First-principles data

With DFT-PBEsol, we obtain for the neutral La vacancy (next to 2 Pt, 1 Rh and 3 Te) in La4RhPtTe2 [P2/m] (32 atoms/cell) a density of states within about 0.4 eV of the Fermi energy of 0.589 states/eV per atom.
Calculations on Ir4CuAlGa2 [Amm2] with r2SCAN+SOC yield a density of states within about 0.4 eV of the Fermi energy of 0.376 states/eV per atom.
Calculations on HfTi3Mo2C4N2 [C2] with TM yield a density of states within about 0.4 eV of the Fermi energy of 0.366 states/eV per atom.
With SOGGA, we obtain for Ge at the Al position in Au6CuAl2 [Fmmm] (site fraction 1/6) a density of states within about 0.4 eV of the Fermi energy of 0.308 states/eV per atom.
Calculations on Mn at the Cu position (site 1 of 4) in ζ-Cu10Sn3 [P63/m] (site fraction 1/20) with DFT-PBEsol yield a density of states within about 0.4 eV of the Fermi energy of 0.288 states/eV per atom, a spin polarisation in the vicinity of the Fermi level of -19.65 %, a net magnetic moment of the simulation cell (spin only) of 3.839 μB and a max. atomic spin moment m_s of 3.532 μB.
Calculations on a sheet of GeSbTe3 with r2SCAN+SOC yield a density of states within about 0.4 eV of the Fermi energy of 0.471 states/eV per atom.
With DFT-r2SCAN, we obtain for La9CoNi2Bi3 [P-3m1] a density of states within about 0.4 eV of the Fermi energy of 0.993 states/eV per atom.
With DFT-PBEsol, we obtain for Mg at the Al position in Cu2Sb-type MnAlGe [P4/nmm] (site fraction 1/8) a density of states within about 0.4 eV of the Fermi energy of 0.520 states/eV per atom, a spin polarisation in the vicinity of the Fermi level of -29.30 %, a net magnetic moment of the simulation cell (spin only) of 14.86 μB and a max. atomic spin moment m_s of 1.958 μB.
Calculations on Ru2RhCo3Al6 [P1] with DFT-PBEsol yield a density of states within about 0.4 eV of the Fermi energy of 0.463 states/eV per atom.
With MS0, we obtain for Ta7MoSi4 [Immm] (short dopant–dopant distance) a density of states within about 0.4 eV of the Fermi energy of 0.611 states/eV per atom.
With rVV10, we obtain for HfSeTe [Cm] a density of states within about 0.4 eV of the Fermi energy of 0.213 states/eV per atom.
Calculations on beta-LiSn [I41/amd] with optPBE-vdW yield a density of states within about 0.4 eV of the Fermi energy of 0.276 states/eV per atom.